DFT results

Q: What does r2SCAN give for Mg1 Rh4 Si3 Y2 (P4̄m2)?
A: The lightness (L*) is 77, the a* (CIELAB colour) is 3, the b* value is -2 and the chroma in the CIE L*a*b* colour space is 4.